Computed values

When GeSi5N8 (No. 6) ((001) biaxial strain, ε = -3%) is calculated with GFN1-xTB (tight binding), the average electron effective mass is 0.78 m_e.

In experiments on AlN (phase not stated), the static permittivity is 8.5 (ceramic, solid-phase sintered). When layered hexagonal AlN (No. 194) is calculated with DFT-PBE, the low-frequency dielectric constant is 34.2.